Calculated properties

formula  space group  method  shear modulus [GPa]  Young's modulus [GPa]
CaCu₃O₄  Pm3̄n  r2SCAN+U  70  184